* Ta5W11 intermetallic (Pm), (101)-oriented surface: DFT-r2SCAN surface energy γ 3.29 J m-2
* GeTe2(001) (P21/c): r²SCAN+rVV10 surface energy γ 0.13 J m-2
* La2Rh2Sn intermetallic (C2/c), (31-1)-oriented surface: DFT-r2SCAN surface energy γ 0.96 J m-2
* Ta2Nb3Mo2 intermetallic (I4mm), (110)-oriented surface: DFT-r2SCAN surface energy γ 2.54 J m-2
* Zr10Ga3Bi3 (P-62m), (0001) surface: DFT-r2SCAN surface energy γ 1.33 J m-2
* TbCdSn intermetallic (P63/mmc), (10-12)-oriented surface: DFT-r2SCAN surface energy γ 1.04 J m-2
* Ag2CdSiTe4 (I-4), (110) surface: r²SCAN+rVV10 surface energy γ 0.51 J m-2
* ScInS3 (R3c), (0001) surface: DFT-r2SCAN surface energy γ 0.40 J m-2
* TiRhSi (titanium rhodium silicide) (Pnma), (102)-oriented surface: DFT-r2SCAN surface energy γ 2.42 J m-2
* Cs2S2 (cesium sulfide) (Immm), (011)-oriented surface: DFT-r2SCAN surface energy γ 0.10 J m-2
* Mg2HgF6 (magnesium mercury fluoride) (P-31m), (11-20)-oriented surface: DFT-r2SCAN surface energy γ 0.70 J m-2
* Li5PSe4Cl2(100) (Amm2): r²SCAN+rVV10 surface energy γ 0.37 J m-2
* Ag2HgGeSe3S(001) (Cm): DFT-r2SCAN surface energy γ 0.25 J m-2
* Ti4MoRe5 intermetallic (P4/mmm), (215)-oriented surface: DFT-r2SCAN surface energy γ 3.28 J m-2
* ZnTe (zinc telluride) (F-43m), (211)-oriented surface: DFT-r2SCAN surface energy γ 0.48 J m-2 [expt.: ZnTe (F-43m): surface energy 0.56 J/m² ((110) face, fracture energy, fracture experiments)]
* BaAg2Sn2 (I4/mmm), (112) surface: DFT-r2SCAN surface energy γ 0.64 J m-2
* Lu2Pd3Ga intermetallic (P-3m1), (10-12)-oriented surface: DFT-r2SCAN surface energy γ 1.09 J m-2
* Cu2SiS3(310) (Cmc21): DFT-r2SCAN surface energy γ 0.40 J m-2
* YO (yttrium oxide) (R-3m), (10-11)-oriented surface: DFT-r2SCAN surface energy γ 1.10 J m-2
* Sr3SiO(110) (Pnma): r²SCAN+rVV10 surface energy γ 0.95 J m-2
* TlSe-type InGaSe2(110) (I4/mcm): r²SCAN+rVV10 surface energy γ 0.26 J m-2
* BiCrTeO6(0001) (P-31c): DFT-r2SCAN surface energy γ 0.78 J m-2
* BaZnSbF(102) (P4/nmm): r²SCAN+rVV10 surface energy γ 0.54 J m-2
* Ni3Sn2 intermetallic (Pnma), (201)-oriented surface, ISPIN = 1: DFT-r2SCAN surface energy γ 1.46 J m-2
* 9R Li(11-20) (R-3m): DFT-r2SCAN surface energy γ 0.50 J m-2
* Y3HgS (Pnma), (001) surface: DFT-r2SCAN surface energy γ 1.11 J m-2
* Ta4FeGa intermetallic (P4/mcc), (112)-oriented surface: DFT-r2SCAN surface energy γ 2.71 J m-2
* NdPd2Sn2 intermetallic (P4/nmm), (101)-oriented surface: DFT-r2SCAN surface energy γ 1.08 J m-2
* KHg(OCN)3(011) (Pnma): DFT-r2SCAN surface energy γ 0.14 J m-2
* Pd9Te4 (palladium telluride) (P21/c), (011)-oriented surface: DFT-r2SCAN surface energy γ 0.82 J m-2
* GdPd2O4 (I41/a), (110) surface: DFT-r2SCAN surface energy γ 1.55 J m-2
* Sc3Co2In4 (P-6), (12-30) surface: DFT-r2SCAN surface energy γ 1.31 J m-2